ordered In0.5Al0.5N (R3m)
functional: GGA-PBE
calculated minimum direct band gap: 0.955 eV
lab value: In0.5Al0.5N (alloy, wurtzite, P63mc): optical gap = 2.56 eV (film, sputtered on sapphire, degenerate n-type 10^20-10^21 cm-3, Burstein-Moss shifted)

NaNbSeS (P-6m2)
functional: PET-OMAD-S+D3(BJ) (machine-learned potential)
atomic volume: 17.8 Å³ per atom

In4Ga3Sb7 (R3m), 29% unlike-species pairs, R3m ordering
functional: PET-OMAD-S (machine-learned potential)
wavenumber of the lowest-lying optical phonon at the Brillouin zone centre (negative if imaginary): 21.79 cm^-1

TiFeO3 (R3c), -1% (0001) biaxial strain
functional: MACE-MPA-0 (machine-learned potential)
E_strain: 1.482 meV atom⁻¹
average in-plane stress (tensile positive): -2.100 GPa

ZnSiN2 (P-6m2)
functional: LDA
wavenumber of the lowest-lying optical phonon at the Brillouin zone centre (negative if imaginary): -220.9 cm^-1

CoGeTe2 (C2/m)
functional: GGA-PBE
remark: doubtful: it includes the strain energy of another functional's geometry
heat of formation: 0.12 eV atom⁻¹

PdHf2 (Fm-3m)
functional: GGA-PBE
wavenumber of the lowest-lying optical phonon at the Brillouin zone centre (negative if imaginary): 130.4 cm^-1

BiSb3SeTe5 (Cm), +1.2% (100) biaxial strain
functional: PBE+D3(BJ)
atomic volume: 31.4 Å³ per atom

SbScSe2Te, 2D sheet
functional: r²SCAN
remark: doubtful
CBM depth below vacuum: 4.09 eV

ordered Sn0.2Si0.8C (P3m1), +1.5% (0001) biaxial strain
functional: HSE06@PBE
calculated band gap E_g: 1.87 eV

Pt2Co2SiSn3 (Pm)
functional: r²SCAN+rVV10
DOS near E_F (about ±0.2 eV): 0.482 states/eV per atom

Zn2NCl (P3m1), (0001) biaxial strain, ε_∥ = +2%, ε_⊥ = 0
functional: LDA
remark: without LO-TO splitting
ω_max(Γ): 623 cm^-1